{"formula": "Al2InBiSe6", "sg": "C2/c, monoclinic", "xc": "r2SCAN+rVV10", "hole mass (at 10° from the normal to the bc plane) [m_e]": 0.52, "hole mass (along b) [m_e]": 0.99, "hole mass (at 10° from c) [m_e]": 1.4}